In3BiTe4 (I4/mmm), (100) surface, 15.6 Å film | HSE (remark: doubtful: it includes the strain energy of another functional's geometry) | surface formation energy 0.2 J m-2
rhombohedral In₂PbBr₆ (R3), substitutional Hg on the In site (site 1 of 2), 1 in every 8 substituted | r²SCAN | computed widest gap in the density of states around E_F 1.753 eV | computed E_LUMO − E_HOMO 0.000 eV
tetragonal Nb₅In (P4/mmm) | optB88-vdW | N(E) within ~0.2 eV of E_F 0.784 states/eV per atom
tetragonal Mg₂Rh₂Si(100) slab (P4/mbm), 12.1 Å slab | OFR2 | N(E) within ~0.2 eV of E_F 0.562 states/eV per atom
triclinic LiCdInTe₂Se (P1) | HSE | G_H 13.77 GPa | Young's modulus E in the Hill approximation 35.85 GPa | excess enthalpy over a mechanical mixture of Cm LiCdInSe₃ and Cm LiCdInTe₃ -6.577 meV per atom | ν_VRH 0.301 | polycrystalline longitudinal sound velocity 3.113 km s⁻¹ | S-wave velocity of the polycrystalline material 1.660 km s⁻¹
tetragonal Ca₃Mg₂Ag(110) slab (P4/mmm), 7.9 Å slab | GGA-PBEsol | surface formation energy 0.7 J m-2
1T-HfS2 (P-3m1), Li substituting for Hf, 1 in 9 | r²SCAN+rVV10 | lattice parameter a 3.637 Å | lattice parameter c 5.670 Å | ⟨d_NN⟩ (dopant site, 6-fold coordination) 2.605 Å | ΔV/V (per-atom volumes) -3.221 %
Nb6Ni7 (R-3m), (10-11) surface, 4.1 Å film | GGA-PBEsol | N(E) within ~0.2 eV of E_F 1.321 states/eV per atom
hexagonal ScPtZn (P6̄2m) | WC | N(E) within ~0.4 eV of E_F 0.687 states/eV per atom
monoclinic InAl₂P₂As (Cm), neutral vacant Al site (next to 2 As and 2 P), 36-atom supercell | GGA-PBEsol (remark: doubtful: the moment doesn't fit the electron count, so bands are partly filled on this k-mesh) | total spin magnetic moment of the cell 0.675 μ_B | largest local magnetic moment (spin contribution) 0.097 μ_B
trigonal TlCdCrCl₆(112̄0) slab (P312), 6.5 Å slab | HSE | average nearest-neighbor distance ⟨d_NN⟩ 2.394 Å | slab thickness between the outermost nuclei 6.189 Å | minimum nearest-neighbour distance 2.230 Å
orthorhombic Sc₃Pt₂Al(100) slab (Immm), 3.5 Å slab | vdW-DF3-opt1 | N(E) within ~0.2 eV of E_F 1.040 states/eV per atom
Pd7SnP2 (Fmmm), (110) surface, 4.0 Å film | HISS | work function φ 4.7 eV
cubic Ni₃Bi₂Se₂ (I2₁3), neutral Ni-on-Se antisite defect, 28-atom supercell | rMS-RPBEl | N(E) within ~0.4 eV of E_F 0.467 states/eV per atom
tetragonal Pd₃Au₁₂In (P4/mmm) | r²SCAN | lattice parameter a 4.103 Å | lattice parameter c 16.33 Å
monoclinic ordered Cd₀.₂Hg₀.₂Zn₀.₆Te (Cm) | r²SCAN | hole conductivity effective mass (directional harmonic mean) 0.196 mₑ
monoclinic In₃Se₂S (C2/m), substitutional P on the S site, 1 in every 6 substituted | rVV10 | computed E_LUMO − E_HOMO 0.000 eV
rhombohedral CaTi₄O₈ (R3̄m) | LDA | N(E) within ~0.4 eV of E_F 0.574 states/eV per atom
rhombohedral YLuO₃(112̄0) slab (R3c), 11.4 Å slab | MS-PBEl | computed energy gap 3.6 eV
Ca2AlGeAs (P-1), neutral Al vacancy, 30-atom cell | SCAN+rVV10 | computed widest gap in the density of states around E_F 0.289 eV | computed E_LUMO − E_HOMO 0.000 eV
D019 Fe₃Ga | GGA-PBEsol | lattice parameter a 5.093 Å | lattice parameter c 4.109 Å
Tl2PdHgCl6 (C2/m) | rSCAN (remark: doubtful) | hole conductivity effective mass (directional harmonic mean) 1.708 mₑ
UOS (P4/nmm), Br substituting for S, 1 in 8 | GGA-PBEsol (remark: doubtful) | N(E) within ~0.4 eV of E_F 1.766 states/eV per atom | spin polarization P close to the Fermi level 90.91 %
tetragonal AuAg₄ (I4/m) | GGA-PBEsol | N(E) within ~0.2 eV of E_F 0.261 states/eV per atom | G_H 34.29 GPa | Young's modulus E in the Hill approximation 94.49 GPa | c11 166.9 GPa | c12 105.8 GPa | c13 115.6 GPa